Calculated properties

With HSE06 on r²SCAN geometries, we obtain for an O atom (bonded to 1 Ga and 3 Zn at 1.79 to 2.38 Å) in a-Ga-Zn-O (cation ratio Ga:Zn = 5:1) (defect-free, melt-quenched sample 6) (remark: such values missed their lab check; a learned potential made the glass) a ¹⁷O quadrupolar coupling constant C_Q of -3.88 MHz. With LAK on r²SCAN geometries, we obtain for an O atom (bonded to 1 In and 2 Ga; to 2 In and 2 Ga without the defect; 3.68 Å from the defect) at an O vacancy (charge 0; the missing O was bonded to 2 In and 2 Zn; nearest metals Zn at 1.4 Å, Zn at 1.5 Å, In at 2.4 Å, In at 2.6 Å and Zn at 3.6 Å) in amorphous multicomponent oxide with In, Ga and Zn cations in a mole ratio of 3:1:1 (remark: such values missed their lab check; a learned potential made the glass) a ¹⁷O quadrupolar coupling constant C_Q of 4.40 MHz. Calculations on an O atom (bonded to 1 Ga and 2 Zn; to 1 In, 1 Ga and 2 Zn without the defect; 2.77 Å from the defect) at interstitial H (charge +1; as a hydroxyl; nearest metals Ga at 2.5 Å, Ga at 2.5 Å, In at 2.8 Å, In at 2.8 Å and Ga at 3.2 Å) in InGaZnO4 with an amorphous structure with LAK on r²SCAN geometries (remark: such values missed their lab check; a learned potential made the glass; includes a lasting rearrangement of the glass) yield a ¹⁷O quadrupolar coupling constant C_Q of -3.49 MHz. With r2SCAN, we obtain for an O atom (bonded to 2 In and 1 Ga; 2.44 Å from the defect) at an O vacancy holding one H (charge -1; as H on metal; the missing O was bonded to 2 In, 1 Ga and 1 Zn; nearest metals In at 1.7 Å, Zn at 2.2 Å, Ga at 2.3 Å, In at 3.1 Å and Ga at 3.4 Å) in amorphous In-Ga-Zn oxide (In:Ga:Zn = 2:3:1) (remark: such values missed their lab check; a learned potential made the glass; it may ionize in a larger cell; metals trap two of the electrons, and in HSE06 such forms are almost never as stable as charge +1) a ¹⁷O quadrupolar coupling constant C_Q of 5.50 MHz and an EFG asymmetry parameter η of 0.68. Calculations on an O atom (neighbours In at 2.05 Å (which has 4 O), In at 2.14 Å (4 O), In at 2.24 Å (6 O), In at 2.51 Å (6 O); 1.92 Å from the defect) at an O vacancy with one H 3.8 Å away (charge -1; as H on metal; the missing O was bonded to 3 In; the metals nearest to the vacant site are In at 1.8 Å, In at 1.9 Å, In at 2.2 Å, In at 3.5 Å and In at 3.5 Å) in In2O3 with an amorphous structure with LAK on r²SCAN geometries (remark: such values missed their lab check; a learned potential made the glass; it may ionize in a larger cell; metals trap two of the electrons, and in HSE06 such forms are almost never as stable as charge +1) yield a ¹⁷O quadrupolar coupling constant C_Q of 3.69 MHz and an EFG asymmetry parameter η of 0.33. Calculations on an O atom (bonded to 3 Ga; 2.52 Å from the defect) at an O vacancy with one H 3.0 Å away (charge -1; as H on metal; the missing O was bonded to 3 Ga; the metals nearest to the vacant site are Ga at 1.4 Å, Ga at 1.7 Å, Ga at 2.2 Å, Ga at 3.5 Å and Ga at 3.5 Å) in a-In-Ga-O (cation ratio In:Ga = 1:5) with LAK on r²SCAN geometries (remark: such values missed their lab check; a learned potential made the glass; metals trap two of the electrons, and in HSE06 such forms are almost never as stable as charge +1; includes a lasting rearrangement of the glass) yield a ¹⁷O quadrupolar coupling constant C_Q of 4.12 MHz. With r2SCAN, we obtain for an O atom (bonded to 1 In and 2 Ga at 1.85 to 2.12 Å) in amorphous multicomponent oxide with In, Ga and Zn cations in a mole ratio of 1:4:1 (defect-free, melt-quenched sample 3) (remark: such values missed their lab check; a learned potential made the glass) a ¹⁷O quadrupolar coupling constant C_Q of 5.60 MHz and an EFG asymmetry parameter η of 0.51. With r2SCAN, we obtain for an O atom (bonded to 4 In; 2.91 Å from the defect) at interstitial H (charge +1; as a hydroxyl; nearest metals Ga at 2.5 Å, In at 2.6 Å, In at 2.6 Å, In at 2.9 Å and In at 3.1 Å) in amorphous multicomponent oxide with In, Ga and Zn cations in a mole ratio of 5:1:3 (remark: such values missed their lab check; a learned potential made the glass; the sign means little, as η is near 1) a ¹⁷O quadrupolar coupling constant C_Q of 3.87 MHz and an EFG asymmetry parameter η of 0.95. With HSE06 on r²SCAN geometries, we obtain for an O atom (neighbours Zn at 1.95 Å (which has 4 O), Zn at 2.00 Å (4 O), In at 2.10 Å (5 O), Zn at 2.45 Å (3 O); 3.34 Å from the defect) at an O vacancy (charge 0; the missing O was bonded to 1 In and 2 Zn; nearest metals Zn at 1.6 Å, Zn at 1.6 Å, In at 1.9 Å, Zn at 3.3 Å and Zn at 3.4 Å) in a-In-Zn-O (cation ratio In:Zn = 1:2) (remark: such values missed their lab check; a learned potential made the glass) a ¹⁷O quadrupolar coupling constant C_Q of -1.40 MHz and an EFG asymmetry parameter η of 0.62. Calculations on an O atom (bonded to 2 In and 2 Ga; 3.48 Å from the defect) at an O vacancy holding one H (charge -1; as H on metal; the missing O was bonded to 2 In and 2 Ga; nearest metals In at 1.6 Å, In at 2.0 Å, Ga at 2.2 Å, Ga at 3.0 Å and Ga at 3.3 Å) in a-In-Ga-O (cation ratio In:Ga = 2:1) with HSE06 on r²SCAN geometries (remark: such values missed their lab check; a learned potential made the glass; it may ionize in a larger cell; metals trap two of the electrons, and in HSE06 such forms are almost never as stable as charge +1; includes a lasting rearrangement of the glass) yield a ¹⁷O quadrupolar coupling constant C_Q of -2.94 MHz. Calculations on an O atom (neighbours Ga at 1.87 Å (which has 4 O), Ga at 1.88 Å (2 O), Zn at 1.93 Å (4 O); 2.73 Å from the defect) at an O vacancy holding one H (charge -1; as H on metal; the missing O was bonded to 2 Ga and 2 Zn; nearest metals Ga at 1.1 Å, Ga at 1.7 Å, Zn at 2.3 Å, Zn at 2.4 Å and Zn at 3.5 Å) in amorphous Ga-Zn oxide (Ga:Zn = 1:1) with LAK on r²SCAN geometries (remark: such values missed their lab check; a learned potential made the glass; metals trap two of the electrons) yield a ¹⁷O quadrupolar coupling constant C_Q of 5.44 MHz and an EFG asymmetry parameter η of 0.60. Calculations on an O atom (bonded to 2 In and 2 Zn; to 3 In and 1 Zn without the defect; 3.51 Å from the defect) at interstitial H (charge -1; as a hydroxyl; nearest metals Zn at 2.5 Å, Zn at 2.6 Å, In at 2.8 Å, Ga at 3.0 Å and In at 3.2 Å) in amorphous multicomponent oxide with In, Ga and Zn cations in a mole ratio of 2:1:3 with HSE06 on r²SCAN geometries (remark: such values missed their lab check; a learned potential made the glass; it may ionize in a larger cell; metals trap two of the electrons, and in HSE06 such forms are almost never as stable as charge +1; includes a lasting rearrangement of the glass) yield a ¹⁷O quadrupolar coupling constant C_Q of -2.61 MHz. Calculations on an O atom (bonded to 1 In, 1 Ga and 1 Zn; 3.20 Å from the defect) at interstitial H (charge -1; as a hydroxyl; nearest metals Zn at 2.2 Å, Ga at 2.2 Å, In at 2.7 Å, Zn at 2.8 Å and Ga at 3.1 Å) in amorphous In-Ga-Zn oxide (In:Ga:Zn = 1:2:1) with r2SCAN (remark: such values missed their lab check; a learned potential made the glass; metals trap two of the electrons, and in HSE06 such forms are almost never as stable as charge +1) yield a ¹⁷O quadrupolar coupling constant C_Q of 4.88 MHz and an EFG asymmetry parameter η of 0.47. With HSE06 on r²SCAN geometries, we obtain for an O atom (bonded to 2 Ga and 1 Zn; 2.85 Å from the defect) (the lower in coupling of 2 such) at interstitial H (charge -1; as a hydroxyl; nearest metals Zn at 2.5 Å, Ga at 2.5 Å, Zn at 2.6 Å, Ga at 2.7 Å and Zn at 2.8 Å) in amorphous multicomponent oxide with In, Ga and Zn cations in a mole ratio of 1:1:2 (remark: such values missed their lab check; a learned potential made the glass; metals trap two of the electrons, and in HSE06 such forms are almost never as stable as charge +1; includes a lasting rearrangement of the glass) a ¹⁷O quadrupolar coupling constant C_Q of 5.53 MHz. Calculations on an O atom (bonded to 3 In; 3.46 Å from the defect) at an O vacancy (charge +2; the missing O was bonded to 3 In; nearest metals In at 2.3 Å, In at 2.5 Å, In at 3.2 Å, In at 3.6 Å and In at 3.7 Å) in a-In-Zn-O (cation ratio In:Zn = 5:1) with HSE06 on r²SCAN geometries (remark: such values missed their lab check; a learned potential made the glass; includes a lasting rearrangement of the glass) yield a ¹⁷O quadrupolar coupling constant C_Q of -4.33 MHz. Calculations on an O atom (bonded to 1 Ga and 2 Zn; 2.82 Å from the defect) at an O vacancy (charge 0; the missing O was bonded to 1 Ga and 3 Zn; nearest metals Zn at 1.5 Å, Ga at 1.7 Å, Zn at 2.2 Å, Zn at 2.2 Å and Zn at 3.3 Å) in a-Ga-Zn-O (cation ratio Ga:Zn = 1:2) with r2SCAN (remark: such values missed their lab check; a learned potential made the glass) yield a ¹⁷O quadrupolar coupling constant C_Q of 4.92 MHz and an EFG asymmetry parameter η of 0.70.